SrHfP2O8 (P-3) by HSE12 -> calculated minimum direct band gap 6.667 eV, median optical transition energy 13.37 eV
Hg3 Mg1 S1 Te3 (Amm2) by SCAN -> volume 31.8 Å³ per atom
Au1 Ni6 Pt1 (P4/mmm) by PET-OMat-S (machine-learned potential) (remark: without LO-TO splitting) -> highest-frequency Γ mode without LO–TO splitting 251 1/cm
Al4 Co1 O8 Zn1 (F-43m) by r2SCAN+rVV10 -> magnetization M 0.21 μB per atom